Calculated properties

| Compound | Symmetry | Method | Wavenumber of the lowest-lying optical phonon at the Brillouin zone centre (negative if imaginary) [cm⁻¹] |
|---|---|---|---|
| LaRh2P2 | I4/mmm | PET-OMat-S (machine-learned potential) | 86.61 |